Calculated properties

1. Ra2BaUO6 in P-1: DFT-r2SCAN volume per atom 21.1 Å^3/atom
2. Li4Ge7O16 in R-3m: DFT-PBEsol ρ_calc 4.82 g/cm^3
3. Na2Ca6O7 in P-3m1: DFT-HSE06 calculated minimum direct energy gap 1.88 eV
4. alpha-Li3Sb: DFT-HSE06 calculated band gap 0.95 eV; vs experiment: band gap 1.0 eV (α, Na3As type, thermal gap, approximate)